| Compound | Space group | Case | Method | Remark | Result | lab value |
|---|---|---|---|---|---|---|
| hexagonal CdSe | - | under biaxial strain of -1.5% in the (0001) plane, other dimensions fixed | r²SCAN0 | - | theoretical smallest direct gap 2.665 eV | unstrained CdSe (wurtzite, P63mc): band gap 1.73 eV |
| ordered Mg$_{0.25}$Cd$_{0.75}$Te | P3m1 | under uniaxial strain of -1% in the [1$\bar{1}$00] direction | GLLB-SC | - | theoretical smallest direct gap 1.776 eV | - |
| Zr$_{3}$Rh$_{2}$NiGa$_{3}$ | P$\bar{6}$2m | - | DFT-PBEsol | - | lowest optical phonon at the zone centre (negative if imaginary) 113.2 cm⁻¹ | - |
| Sr$_{2}$CdAsSb | Cmc2$_{1}$ | biaxially strained by +0.5% in the (010) plane | hybrid DFT (HSE06) | - | lowest optical phonon at the zone centre (negative if imaginary) 51.56 cm⁻¹ | - |
| K$_{2}$ThCl$_{4}$IBr | Cm | - | hybrid DFT (HSE06) | - | theoretical smallest direct gap 5.509 eV | - |
| Rh$_{10}$NiPt | I4/mmm | - | DFT (r2SCAN) | - | density of states within about 0.4 eV of the Fermi level 1.312 states/eV per atom; spin polarisation near the Fermi level -3.00 %; highest zone-centre vibration of the computed cell 231.2 cm⁻¹; largest spin moment on one atom 0.988 μB; energy of mixing from Rh5Pt and Rh5Ni in the P4/mmm structure -12.54 meV/atom | - |
| Au$_{2}$CdGeTe$_{4}$ | I$\bar{4}$2m | - | DFT (r2SCAN) | - | density of states within about 0.2 eV of the Fermi level 0.071 states/eV per atom | - |
| ordered Mg$_{0.5}$Cd$_{0.5}$O | R$\bar{3}$m | biaxially strained by +1% in the (0001) plane | DFT (LDA) | - | theoretical smallest direct gap 1.962 eV | - |
| Hf$_{2}$RhCu$_{3}$ | P4mm | - | r²SCAN-L | - | volume 15.4 Å³ per atom | - |
| Hg$_{2}$Mg$_{3}$S$_{4}$Se | R3m | - | DFT-PBEsol | doubtful: the gap is so narrow that the bands may be inverted | hole mass (harmonic mean over directions) 0.171 m_e | - |
| Al$_{3}$BP$_{3}$As | Pmm2 | - | DFT (LDA) | doubtful | mean electron effective mass 0.31 electron masses | - |
| ZrNi$_{3}$Si$_{2}$ | P6/mmm | - | BEEF-vdW | - | net magnetic moment 0.18 μB per atom | - |
| Cs$_{3}$In$_{2}$I$_{5}$ | C2/m | - | DFT-PBEsol | - | bulk modulus 12 GPa | - |
| ordered Hf$_{0.5}$Ti$_{0.5}$Ru | Fm$\bar{3}$m | - | DFT (r2SCAN) | without LO-TO splitting | highest zone-center phonon frequency 234 cm⁻¹ | - |
| InGa$_{2}$N$_{2}$As | P3m1 | - | DFT-PBEsol | - | elastic constant C33 219.6 GPa; elastic constant C44 34.99 GPa; Poisson's ratio (Hill average) 0.327; Vickers hardness (empirical estimate) 6.446 GPa; longitudinal speed of sound in a polycrystal 5.205 km/s; transverse speed of sound in a polycrystal 2.641 km/s | - |
| Pt2Si3 | P63/mmc | - | PET-OMat-S (machine-learned potential) | - | volume 16.3 Å³ per atom | - |